Formula & Space group & Theory & Average DOS within approximately ±0.4 eV of the Fermi level [states/eV per atom] \\
\hline
Cu2NiZnTe4 & I-42m & r2SCAN+SOC & 0.685 \\